| formula | space group | functional | result |
|---|---|---|---|
| orthorhombic Y₂Ge₅ | #59 | DFT-r2SCAN | ε2 at 3 eV excluding the intraband (Drude) term 11; ε2 at 5 eV excluding the intraband (Drude) term 9.6 |
| tetragonal FeNiRh₆ | #123 | DFT-r2SCAN | ε2 at 0.5 eV excluding the intraband (Drude) term 141; ε2 at 0.75 eV excluding the intraband (Drude) term 95; ε2 at 1 eV excluding the intraband (Drude) term 80; ε2 at 1.25 eV excluding the intraband (Drude) term 50; ε2 at 1.5 eV excluding the intraband (Drude) term 45; ε2 at 2 eV excluding the intraband (Drude) term 34 |